DFT results

1. RuF adsorbed on CsCl-type RuSi(110) with Ru/Si termination: rev-vdW-DF2 shortest bond from adsorbate Ru to surface Si 2.27 Å, shortest bond from adsorbate Ru to surface Ru 2.62 Å, Ru-F bond length within the adsorbate 1.87 Å